Computed values

According to DFT-PBE, PtPdSi2 (Pmn21) has a formation energy of -0.59 eV atom⁻¹.

According to DFT-PBE, the (100) Ni2MnGa surface (#139) (5.7 Å film) has a mean distance to the closest neighbouring atom of 2.480 Å, an extent of the slab's atomic coordinates along the surface normal of 3.995 Å and a shortest interatomic distance d_min of 2.397 Å.